Formula & Space group & Theory & Formation energy [eV/atom] \\
\hline
NpCoB4 & Cmmm & r²SCAN & -0.53 \\
Nb$_2$BP & P6$_3$/mmc & r²SCAN & -0.94 \\
Rb2TlInTe4 & I-4 & r²SCAN+rVV10 & -0.71 \\
MnPdAu$_2$ & I4/mmm & GGA-PBE & -0.17 \\
Ce$_2$N$_2$Se & P$\bar{3}$m1 & r²SCAN & -1.90 \\
RbLi2AlF6 & R-3c & r²SCAN & -3.46 \\
AuIrF$_8$ & C2 & GGA-PBE & -1.26 \\
MnZrV2O8 & I-4m2 & r²SCAN+U & -2.71 \\
PtXeF$_8$ & P$\bar{1}$ & r²SCAN & -1.05 \\
half-doped LSMO & I4/mmm & r²SCAN & -2.84 \\
Li$_5$Ca$_2$Zr$_3$N$_7$ & R3m & r²SCAN & -1.28 \\
TlBiCl$_4$ & C2/c & GGA-PBE & -1.07 \\